DFT-LDA gives Cs2PbBr4 (space group C2/m) (remark: doubtful: it includes the strain energy of another functional's geometry) a ΔH_f of -1.7 eV/atom.
DFT (PBEsol) predicts that YZrSnC (space group P-6m2) has a ΔH_f of -0.8 eV/atom.
r2SCAN+SOC gives YScIn (space group P4/nmm) a ΔH_f of -0.5 eV/atom.
PET-MAD-S 1.6 (machine-learned potential) gives Mg3Sc6Hf2Ti (space group Cmmm) a ΔH_f of 0.0 eV/atom.